## SnZnTi₂ (#139)
MS1 results
density of states within about 0.2 eV of the Fermi level: 0.665 states/eV per atom
mean Fermi velocity: 3.804 10⁵ m/s

## Al₃LaO₆ (#15)
MACE-MPA-0 (machine-learned potential) results
volume: 13.4 Å³ per atom

## AlNi₂Pt₃ (#65)
HSE06 results
remark: doubtful: the cells may be in different spin or electronic states, so their differences needn't come from the stated change
net magnetic moment: 0.45 μB per atom

## pyrite-type magnesium ditelluride, (110) facet, 9.9 Å slab
r²SCAN results
computed band gap: 1.30 eV

## fluorite-type Sn₂Pt, (311) facet, 7.8 Å slab
HSE06 results
work function: 4.57 eV

## Nb₃TaHf₂C₆ (#164)
r²SCAN results
density of states within about 0.4 eV of the Fermi level: 0.294 states/eV per atom

## ZnMg₅Cd₂Te₈ (#38)
PET-OMat-S (machine-learned potential) results
shear modulus (Hill average): 12.77 GPa
Young's modulus (Hill average): 34.14 GPa
highest zone-centre vibration of the computed cell: 261.5 cm⁻¹
energy of mixing from CdZn3Te4 and CdMg3Te4 in the Pmm2 structure: 4.011 meV/atom
Poisson's ratio (Hill average): 0.336
longitudinal speed of sound in a polycrystal: 3.458 km/s

## InCdSbS (#160), (112̄0) facet, 6.6 Å slab
r²SCAN results
ionization potential: 5.33 eV

## MoTa₂O₆ (#136), (001) facet, 17.0 Å slab
r2SCAN+rVV10 results
work function: 3.56 eV

## LaSnSe (P4/nmm), (100) surface, 16.7 Å film
HSE06 results
work function: 3.62 eV

## copper zinc tin sulfide (Cu₂ZnSnS₄) (#82), Si_Zn, on 1 of 4 sublattice sites
HSE06 results
remark: doubtful: it includes the strain energy of another functional's geometry
substitution energy: 3.23 eV

## CaC2-type yttrium dicarbide, S_C, 3.12% S-doped
HISS results
density of states within about 0.4 eV of the Fermi level: 0.211 states/eV per atom